{"compound": "titanium nitride", "method": "DFT-LDA", "bulk elastic modulus [GPa]": 321, "lab value": "bulk modulus = 318 GPa (rock-salt)"}
{"compound": "orthorhombic PbMg4Se5", "space_group": "Imm2", "system": "on the lattice of PbCd4Se5", "method": "DFT-LDA", "remark": "doubtful", "electron effective mass [m0]": 0.70}